ScOI, ultrathin sheet / HISS / theoretical widest gap near the Fermi level 3.568 eV / theoretical gap between filled and empty levels 3.568 eV
intermetallic Ti$_{6}$Ru$_{5}$Ir in Immm, substitutional Mn impurity at the Ti site (Mn$_{\mathrm{Ti}}$) (next to 2 Ir and 6 Ru), substitution level 1/12 / PET-OMat-S (machine-learned potential) / substitution energy 1.24 eV
ordered Ba$_{1.5}$Sr$_{0.5}$Zn$_{4}$AlSn$_{3}$ in Fmm2 / r2SCAN / mean distance from Sr to its 16 nearest neighbours 3.589 Å
ordered Cs$_{0.5}$Li$_{0.5}$I in P4/nmm, (001) face, slab thickness = 10.5 Å / r2SCAN / ionization potential 5.63 eV
La$_{4}$CoSb$_{2}$ (lanthanum cobalt antimonide) in Cmmm / PBEsol / transverse speed of sound in a polycrystal 1.820 km/s / elastic Debye temperature 198.8 K
Ca$_{3}$Mg$_{2}$Cu$_{2}$As$_{4}$ (calcium magnesium copper arsenide) in P$\bar{3}$m1, substitutional Sc impurity at the Ca site (Sc$_{\mathrm{Ca}}$) (9-fold site), substitution level 1/9 / r2SCAN / lattice constant a 4.223 Å / lattice constant c 14.88 Å / mean distance from the doped site to its 9 nearest neighbours 2.986 Å / change in volume per atom -1.766 %
Mn$_{2}$ZrWO$_{8}$ (manganese zirconium tungsten oxide) in Cmmm / SevenNet-0 (machine-learned potential) (remark: not the ground state) / lowest optical phonon at the zone centre (negative if imaginary) 68.21 cm⁻¹
D022 NbAl$_{3}$, substitutional In impurity at the Al site (In$_{\mathrm{Al}}$) (site 2 of 2), In doping level: 6.67% / LDA / density of states within about 0.4 eV of the Fermi level 0.190 states/eV per atom
Cs$_{4}$O$_{5}$At in I4, neutral Cs vacancy defect (Vac$_{\mathrm{Cs}}$), 30 atoms per supercell / HSE06 (remark: doubtful: the average over energy may be far from the value at the Fermi level itself, and can even change the other way) / density of states within about 0.4 eV of the Fermi level 0.264 states/eV per atom
AuCu3-type YbSn$_{3}$, (111) face, slab thickness = 5.3 Å / PBEsol / surface energy 0.64 J/m²
intermetallic Y$_{6}$RuGa$_{2}$ in P31m, neutral Y vacancy defect (Vac$_{\mathrm{Y}}$) (12-fold site), 27-atom cell, μ$_{i}$ = μ$_{i}$(pure element) / PBEsol / formation energy 1.90 eV
intermetallic MgSc$_{3}$In$_{2}$ in P$\bar{3}$m1 / PET-OMAD-S (machine-learned potential) / shear modulus (Hill average) 26.92 GPa / Young's modulus (Hill average) 70.66 GPa / elastic constant C11 127.6 GPa / elastic constant C12 40.79 GPa / elastic constant C13 21.10 GPa / elastic constant C33 144.6 GPa
HgZn$_{2}$SSe$_{2}$ in I$\bar{4}$m2, neutral antisite Se on the S sublattice (Se$_{\mathrm{S}}$), 30-atom cell, μ$_{i}$ = μ$_{i}$(pure element) / PET-OMat-S+D3(BJ) (machine-learned potential) / formation energy 0.34 eV
CuAu-type NiPt / PBEsol+DMFT / largest lasting moment of a d shell in the paramagnet 0.301 μB / largest instantaneous moment of a d shell 1.061 μB
Ca$_{2}$NiWO$_{6}$ (calcium nickel tungsten oxide) in P2$_{1}$/c, (010) face, slab thickness = 8.3 Å / r2SCAN / electron affinity 4.01 eV
barytocalcite Ba$_{0.5}$Ca$_{0.5}$CO$_{3}$ / HISS / theoretical smallest direct gap 7.773 eV